Simulation summary

| compound | symmetry | method | result |
|---|---|---|---|
| Cs8ZrMo6O24 (cesium zirconium molybdenum oxide) | C2/m, monoclinic | r2SCAN | avg. Bader charge (Cs) 0.90 e; avg. Bader charge (Zr) 2.76 e; avg. Bader charge (Mo) 2.68 e; avg. Bader charge (O) -1.08 e |
| Sc3AuGa5 | P-62m | r2SCAN | avg. Bader charge (Sc) 1.49 e; avg. Bader charge (Au) -1.51 e; avg. Bader charge (Ga) -0.59 e |